First-principles data

CH3CCHC_ads on ruthenium (10-15) was studied in rev-vdW-DF2, where its shortest bond from adsorbate C to surface Ru equals 1.99 Å, its longest C-C bond length within the adsorbate equals 1.50 Å and its C-H bond length within the adsorbate equals 1.10 Å.